Calculated properties

ordered SrPd2P1.5Sb0.5 in P-4m2, Cd-on-Sb substitution, 1 in every 4 substituted; HSE; energy of substitution 0.36 eV
KTaN2 in I-42d, C-on-N substitution, 1 in every 16 substituted; HSE (remark: doubtful: it includes the strain energy of another functional's geometry); energy of substitution 4.02 eV
TaMoS3Se in P3m1, Bi-on-Se substitution (next to 3 Ta), 1 in every 6 substituted; r²SCAN+D3(BJ)-ATM; energy of substitution 2.01 eV
MgSn5Te6 in C2/m, Au-on-Sn substitution (site 2 of 3), 1 in every 15 substituted; GGA-PBEsol; energy of substitution 1.01 eV
TaMn2B4 in Immm, P-on-B substitution (3-fold site), 1 in every 20 substituted; GGA-PBEsol; energy of substitution 2.56 eV
pyrite-type PdN2, As-on-N substitution, 1 in every 32 substituted; GGA-PBEsol (remark: doubtful); energy of substitution 0.97 eV
RbCN5O2 in P1, Na-on-Rb substitution, 1 in every 4 substituted; r²SCAN+D3(BJ)-ATM (remark: doubtful: it includes the strain energy of another functional's geometry); energy of substitution 0.75 eV
BeZn3Te4 in P-4m2, Cl-on-Te substitution (next to 2 Be and 2 Zn), 1 in every 16 substituted; PET-OMAD-S (machine-learned potential); energy of substitution 0.11 eV
HfSSe in P1, P substituting for Se (site 1 of 5), 1 in 10; PET-OMat-S+D3(BJ) (machine-learned potential); energy of substitution 1.93 eV
NbVO5 in Pnma, Ta-on-vanadium substitution, 1 in every 4 substituted; AM05 (remark: doubtful: it includes the strain energy of another functional's geometry); energy of substitution -1.14 eV
wolframite-type MgWO4 in P2/c, Rh-on-W substitution, 1 in every 8 substituted; optB86b-vdW (remark: doubtful: it includes the strain energy of another functional's geometry); energy of substitution 7.85 eV
Hf2PbC in P6_3/mmc, N-on-C substitution, 1 in every 8 substituted; HSE; energy of substitution -0.81 eV